Ru6GeSi (R-3m) by WC => near-Fermi-level density of states (DOS, window half-width ≈ 0.2 eV) 1.193 states/eV per atom
W2MoGeSi5 (I4mm) by RPBE => near-Fermi-level density of states (DOS, window half-width ≈ 0.2 eV) 0.099 states/eV per atom
NiIn2SnO6 (P-6m2), +2.4% biaxial strain in the (0001) plane by vdW-DF2 => near-Fermi-level density of states (DOS, window half-width ≈ 0.2 eV) 0.147 states/eV per atom
LaBiFe2O6 (R32) by r²SCAN => near-Fermi-level density of states (DOS, window half-width ≈ 0.2 eV) 0.337 states/eV per atom, spin polarization near EF -35.04 %, maximum site-projected spin moment 3.747 μB
ZrTiNb2N4 (C2/m), +2% uniaxial strain along [100] by PBE => near-Fermi-level density of states (DOS, window half-width ≈ 0.2 eV) 0.370 states/eV per atom, energy relative to the unstrained structure 4.322 meV per atom, σ (uniaxial, tension positive) 6.388 GPa
LiAgCuSe2 (C2/m) by PBEsol => near-Fermi-level density of states (DOS, window half-width ≈ 0.2 eV) 0.310 states/eV per atom
purple plague (AuAl2) (Fm-3m), on the lattice of AuGa2 by LAK => near-Fermi-level density of states (DOS, window half-width ≈ 0.2 eV) 0.304 states/eV per atom, ⟨vF⟩ 11.25 10⁵ m/s
Co2SiGe (P4/mmm) by vdW-DF2 => near-Fermi-level density of states (DOS, window half-width ≈ 0.2 eV) 0.763 states/eV per atom, ⟨vF⟩ 2.964 10⁵ m/s, spin polarization near EF -52.45 %, maximum site-projected spin moment 0.659 μB
HfZrTiN3 (P3m1), +2% uniaxial deformation along [0001], cell otherwise fixed by PBEsol => near-Fermi-level density of states (DOS, window half-width ≈ 0.2 eV) 0.348 states/eV per atom, energy relative to the unstrained structure 5.746 meV per atom, σ (uniaxial, tension positive) 8.649 GPa
Mn6InGaC2 (Fm-3m), nonmagnetic calculation by PBEsol => near-Fermi-level density of states (DOS, window half-width ≈ 0.2 eV) 1.891 states/eV per atom, energy relative to the FM-initialized state 155.6 meV per Mn atom
Fe3Al (Fm-3m) by r²SCAN (remark: doubtful: the average over energy may be far from the value at the Fermi level itself, and can even change the other way) => near-Fermi-level density of states (DOS, window half-width ≈ 0.2 eV) 0.955 states/eV per atom, spin polarization near EF -64.41 %
AuAg3 (Cmmm) by RPBE+SOC => near-Fermi-level density of states (DOS, window half-width ≈ 0.2 eV) 0.280 states/eV per atom, ⟨vF⟩ 11.89 10⁵ m/s
VPbS2 (P63/mmc), (11-20) in-plane biaxial strain of -3% by r²SCAN (remark: doubtful) => near-Fermi-level density of states (DOS, window half-width ≈ 0.2 eV) 0.293 states/eV per atom
SnCdSe2 (P4mm) by rev-vdW-DF2 => near-Fermi-level density of states (DOS, window half-width ≈ 0.2 eV) 0.221 states/eV per atom, ⟨vF⟩ 4.412 10⁵ m/s
TaRuIrCo (Pmmm), ε_[010] = +2.4%, uniaxial by vdW-DF-cx => near-Fermi-level density of states (DOS, window half-width ≈ 0.2 eV) 0.891 states/eV per atom, ⟨vF⟩ 3.766 10⁵ m/s
RuRh (C2), at p = 12 GPa by r²SCAN => near-Fermi-level density of states (DOS, window half-width ≈ 0.2 eV) 0.871 states/eV per atom